Simulation summary

| compound | space group | case | theory | result |
|---|---|---|---|---|
| Pb2ScNbO6 | R3 | - | r²SCAN | calculated Kane energy EP of the lowest direct interband transition 1.93 eV |
| CuH | F-43m | - | r²SCAN | calculated Kane energy EP of the lowest direct interband transition 4.83 eV |
| GeS | R-3m | - | r2SCAN+D4 | calculated Kane energy EP of the lowest direct interband transition 0.19 eV |
| CuAlAs4 | P41 | gap: HSE06, wavelength: 589, thickness: 500 | r²SCAN | calculated Kane energy EP of the lowest direct interband transition 1.26 eV |
| BaS4W | I4_1/a | gap: G0W0, wavelength: 589, thickness: 500 | r²SCAN | calculated Kane energy EP of the lowest direct interband transition 0.00 eV |
| TiCl2 (titanium dichloride) | P6_3/mmc | - | r²SCAN | calculated Kane energy EP of the lowest direct interband transition 0.86 eV; calculated optical absorption edge minus bandgap 0.23 eV |
| Lu2S4Zn | R-3m | gap: HSE06, wavelength: 400, thickness: 500 | r²SCAN | calculated Kane energy EP of the lowest direct interband transition 0.67 eV |
| LiO6VWY | R3 | - | r2SCAN+U | calculated Kane energy EP of the lowest direct interband transition 0.03 eV; calculated optical absorption edge minus bandgap 0.02 eV; Δn(589 nm) 0.295; optical constant n at 589 nm 0.27 |